Simulation summary

rhombohedral YOF (space group R-3m), interstitial Cr / r2SCAN with HSE06 band edges (remark: a lower state may be missing; less sure for a partly filled d or f shell; a charge may not be stable; an unsure finite-size correction; the carriers may be the host's own; the host's gap may be too narrow) / transition level above valence band (+5/+4): 0.08 eV / transition level below conduction band (+5/+4): 6.56 eV
Na-doped m-HfO2 (P21/c), 6.25 cat% Na, with 4.69% compensating O vacancies, zero external stress, random alloy modelled by one Hf30Na2O61 SQS / r²SCAN / mean static permittivity (at fixed strain): 16.8 / lowest principal static permittivity (at fixed strain): 14.6 / middle principal static permittivity (at fixed strain): 17.7 / highest principal static permittivity (at fixed strain): 18.3
hydroxylated m-HfO2(-111) surface with terminal OH, bridging OH and H2O coverages of 2.3, 2.3 and 2.3 nm⁻², surface O atom (bonded to 2 Hf, and to Hf of the adsorbate; 1.0 Å below the adsorbate-free surface's top heavy atom) beside reacted Hf(NMe2)4 (split into C6H19HfN3 (with H from the slab, on Hf and O) and C2H7N (with H from the slab, with no bond to the surface)), areal coverage of 0.76 per square nanometer / r2SCAN ΔSCF on r2SCAN+rVV10 geometries (remark: its lab check passed, but had no case like this; other products may be lower) / core-level O 1s binding energy (from the vacuum level of the adsorbate-free surface, calibrated to one measured line): 534.63 eV / core-level O 1s binding-energy shift (relative to the substrate's own line): -0.11 eV / initial-state part of the O 1s shift (relative to the substrate's own line): -0.16 eV / final-state (screening) part of the O 1s shift (relative to the substrate's own line): 0.05 eV
Ga-Zn-O in the amorphous phase (Ga:Zn at. ratio 1:1), O atom (bonded to 2 Ga and 1 Zn; 3.15 Å from the defect) at an O vacancy (charge 0; the missing O was bonded to 2 Ga and 1 Zn; nearest metals Ga at 1.5 Å, Ga at 1.7 Å, Zn at 2.5 Å, Ga at 3.5 Å and Ga at 3.8 Å) / LAK on r2SCAN geometries (remark: such values missed their lab check; a learned potential made the glass) / quadrupole coupling C_Q of ¹⁷O: 5.93 MHz